At the DFT (r2SCAN) level, the (001) facet of Ta2Tb2C3 (space group C2/m, No. 12) (remark: on the C side of (001), N next to Tb, H to C) shows a r2SCAN dissociative adsorption energy of NH3 (adjacent fragments) of -1.79 eV.
According to DFT (r2SCAN), LaN2 (space group C2/c) has a density of 6.31 g/cm³, an energy relative to competing phases of -21 meV atom⁻¹, an E_coh of 5.55 eV atom⁻¹ and a DOS at EF of 0.50 per eV per atom.
According to DFT (LDA), CsCl-type PdZr has a density of 9.30 g/cm³, an energy relative to competing phases of 79 meV atom⁻¹ and a DOS at EF of 1.15 per eV per atom.
According to hybrid DFT (HSE06), TaZrN3 (space group Pnma, No. 62) has a calculated Eg^dir of 0.47 eV.
According to r2SCAN+rVV10, FeOCl-type TiNBr has a rigidity modulus of 35 GPa and an elastic modulus (E) of 86 GPa.
According to DFT (r2SCAN), Cu2Li (space group Fd-3m, No. 227) has a density of 5.57 g/cm³, an energy relative to competing phases of -13 meV atom⁻¹, an E_coh of 3.16 eV atom⁻¹ and a DOS at EF of 0.32 per eV per atom.
According to the study of doping limits (r2SCAN, against HSE06's band edges), Sn7Ti3O20 (space group Cmmm, No. 65) has a CBM energy minus n-type Fermi-level pinning energy of -0.43 eV and a p-type Fermi-level pinning energy above the valence-band maximum of 1.01 eV.
At the DFT (r2SCAN) level, SrBe3O4 (space group P-62c) shows a formation enthalpy of -2.99 eV atom⁻¹.